* Li2SnWTe6 [R3]: PBEsol density of states within about 0.2 eV of the Fermi level 0.492 states/eV per atom
* VZr3N4 [Cmmm]: LDA density of states within about 0.2 eV of the Fermi level 0.459 states/eV per atom, spin polarisation near the Fermi level 3.60 %, largest spin moment on one atom 0.839 μB
* VNbCSi [R3m], on the lattice of TaNbCSi: PBEsol density of states within about 0.2 eV of the Fermi level 0.887 states/eV per atom, mean Fermi velocity 3.473 10⁵ m/s
* BaSrGe2O6 [P4/mmm]: LDA density of states within about 0.2 eV of the Fermi level 0.032 states/eV per atom
* ZrMoN2 [P-3m1], uniaxial strain ε = +2% along [1-100]: r2SCAN density of states within about 0.2 eV of the Fermi level 0.331 states/eV per atom, mean Fermi velocity 3.421 10⁵ m/s
* Zr4C3N [R-3m], (0001) plane strained biaxially by -2.25%, remaining dimensions unchanged: PBEsol density of states within about 0.2 eV of the Fermi level 0.180 states/eV per atom, energy relative to the unstrained cell 25.50 meV/atom, mean in-plane stress, positive in tension -14.89 GPa
* TaTiNb2Cu4 [P4mm]: r2SCAN density of states within about 0.2 eV of the Fermi level 0.720 states/eV per atom
* GaAlB2N4 [P3m1]: PBEsol density of states within about 0.2 eV of the Fermi level 0.164 states/eV per atom
* CoPt2Cu [R3m]: PBEsol density of states within about 0.2 eV of the Fermi level 0.857 states/eV per atom, mean Fermi velocity 4.096 10⁵ m/s, spin polarisation near the Fermi level -50.15 %, largest spin moment on one atom 1.828 μB, Drude plasma energy (mean over directions) 6.484 eV, Drude plasma energy (in the basal plane) 7.148 eV
* Ti3Nb2N5 [Immm], +1% biaxial strain in the (001) plane: PBE density of states within about 0.2 eV of the Fermi level 0.470 states/eV per atom
* Cu3Mg2CdAs4 [P-42m]: LDA+SOC density of states within about 0.2 eV of the Fermi level 0.451 states/eV per atom
* ZrVS4 [P-6m2], (0001) plane strained biaxially by +1%, remaining dimensions unchanged: LDA density of states within about 0.2 eV of the Fermi level 0.481 states/eV per atom, spin polarisation near the Fermi level -45.40 %, largest spin moment on one atom 0.513 μB
* Ti2O3 [R3m]: RPBE density of states within about 0.2 eV of the Fermi level 0.630 states/eV per atom, spin polarisation near the Fermi level 22.60 %, largest spin moment on one atom 0.728 μB
* RuCoNi2Al5 [Pmm2], 8 GPa: PBEsol density of states within about 0.2 eV of the Fermi level 0.813 states/eV per atom, spin polarisation near the Fermi level -13.55 %
* CuNiSb2 [P-3m1]: PBEsol density of states within about 0.2 eV of the Fermi level 0.397 states/eV per atom, mean Fermi velocity 7.027 10⁵ m/s
* MoGeSi [Cmmm], uniaxial strain ε = -1.2% along [001]: optB88-vdW density of states within about 0.2 eV of the Fermi level 0.157 states/eV per atom
* In2Ga3Sb5 [R3m]: AM05 density of states within about 0.2 eV of the Fermi level 0.037 states/eV per atom
* Fe5Ni [P-6m2], on the lattice of Ru5Ni: PBE density of states within about 0.2 eV of the Fermi level 1.471 states/eV per atom, spin polarisation near the Fermi level -77.23 %, largest spin moment on one atom 2.748 μB, Drude plasma energy (mean over directions) 5.424 eV, Drude plasma energy (in the basal plane) 5.554 eV, Drude plasma energy (along c) 5.155 eV
* TaNbRu6 [P4/mmm]: PBEsol density of states within about 0.2 eV of the Fermi level 1.133 states/eV per atom, shear modulus (Hill average) 147.2 GPa, Young's modulus (Hill average) 380.0 GPa, elastic constant C11 437.7 GPa, elastic constant C12 225.8 GPa, elastic constant C13 239.6 GPa
* Ta2Zr2CN3 [P4/mmm], at 8 GPa: PBE density of states within about 0.2 eV of the Fermi level 0.353 states/eV per atom
* Cr3Si [Pm-3n], at 4 GPa: SCAN density of states within about 0.2 eV of the Fermi level 0.624 states/eV per atom
* Ba2BiVO6 [P4/mmm]: PBE density of states within about 0.2 eV of the Fermi level 0.189 states/eV per atom, spin polarisation near the Fermi level 55.06 %, largest spin moment on one atom 0.520 μB
* Pt2NiCd [C2/m], (010) plane strained biaxially by +1%, remaining dimensions unchanged: LDA density of states within about 0.2 eV of the Fermi level 0.999 states/eV per atom, mean Fermi velocity 3.288 10⁵ m/s, mean in-plane stress, positive in tension 4.768 GPa
* SnSi7 [R3], on the lattice of GeSi7: PBEsol density of states within about 0.2 eV of the Fermi level 0.149 states/eV per atom